{"compound": "VPt2Ga", "space_group": "P63/mmc", "method": "PBEsol", "average volume per atom [Å³ per atom]": 15.3}
{"compound": "UAsS", "space_group": "P4/nmm", "expt.": "ordered moment 1.14 μB (for U, neutron diffraction)", "method": "PBEsol", "density of states N(E) averaged over approximately EF ± 0.4 eV [states/eV per atom]": 1.605, "spin polarisation of the electronic states near the Fermi level [%]": 69.05, "largest single-site spin moment (m_max) [μ_B]": 1.855}
{"compound": "PbAg2Se3", "space_group": "Cmc21", "method": "MACE-MPA-0 (machine-learned potential)", "Hill shear modulus [GPa]": 6.55, "Hill-averaged Young's modulus [GPa]": 18.68, "ω_max(Γ) of the simulation cell [cm^-1]": 174.1, "Hill-averaged Poisson ratio": 0.426, "longitudinal acoustic velocity (polycrystalline average) [km/s]": 2.873, "polycrystalline transverse sound velocity [km/s]": 1.031}
{"compound": "cubic perovskite NbCaO3", "space_group": "Pm-3m", "method": "r²SCAN", "density [g cm⁻³]": 4.705, "mean distance to the closest neighbouring atom [Å]": 2.164, "unit-cell edge length a [Å]": 3.997, "mean bond length at the Ca site for 12-fold coordination [Å]": 2.827}
{"compound": "NiPtGe4", "space_group": "P21212", "system": "2 + 2 superlattice", "method": "SG4", "average volume per atom [Å³ per atom]": 16.2}
{"compound": "ZrS2", "space_group": "Fm-3m", "method": "MS-PBEl", "average volume per atom [Å³ per atom]": 20.6}
{"compound": "Cu5Au5Sn2", "space_group": "P21", "system": "2 + 2 superlattice", "method": "LDA", "calculated VBM–CBM gap [eV]": 0.00}
{"compound": "ordered Sn0.5Ge0.5Se2", "space_group": "I-4", "system": "(1+1) SL", "method": "MVS", "threshold energy for strong absorption (10 per micrometer) [eV]": 2.912, "reflectance at 589 nm [%]": 20.88, "index of refraction at 589 nm": 2.683, "extinction coefficient at 589 nm": 0.000, "index of refraction at 193 nm": 2.060, "extinction coefficient at 193 nm": 1.570}
{"compound": "Hf2Ti2Fe3Ir", "space_group": "P4mm", "system": "2 + 2 superlattice", "method": "LDA", "remark": "doubtful", "formation energy from the elements [eV atom⁻¹]": -0.55}
{"compound": "LaLuO3", "space_group": "P2/c", "system": "2 + 2 superlattice", "method": "HSE06", "electron effective mass [m₀]": 1.45}
{"compound": "NiRhSrSb2", "space_group": "P4/nmm", "method": "mBEEF", "density of states N(E) averaged over approximately EF ± 0.4 eV [states/eV per atom]": 0.593}
{"compound": "paramontroseite VO2", "space_group": "Pnma", "expt.": "VO2 (P21/c): formation enthalpy -716.1 kJ/mol (298 K)", "method": "vdW-DF-C09", "remark": "doubtful: it includes the strain energy of another functional's geometry", "formation energy from the elements [eV atom⁻¹]": -2.58}
{"compound": "Ir2VTa", "space_group": "P4/mmm", "system": "(1+1) SL", "method": "vdW-DF-C09", "density of states N(E) averaged over approximately EF ± 0.4 eV [states/eV per atom]": 0.842}
{"compound": "Te2Se", "system": "freestanding sheet, double layer, interlayer rotation 180°, Te–Te eclipsed across the interface", "method": "HSE12s", "calculated smallest direct gap [eV]": 0.945}
{"compound": "TlSb2", "space_group": "P6/mmm", "method": "TPSS", "calculated VBM–CBM gap [eV]": 0.00}
{"compound": "CdHgMg4S2Te3Se", "space_group": "Cm", "system": "1 + 1 superlattice", "method": "PET-OMAD-S (machine-learned potential)", "θD from the mean sound velocity [K]": 187.2}